Computed values

- MnBO3 (C2/c): GW (G0W0 from HSE06) theoretical minimum direct band gap 3.00 eV, theoretical band gap including spin-orbit coupling 2.87 eV, energy separation between the spin-up and spin-down valence band maxima 1.46 eV, absolute energy difference between the majority- and minority-spin CBMs 1.93 eV, quasiparticle renormalization factor Z at the VBM 0.77, quasiparticle weight at the conduction band minimum 0.74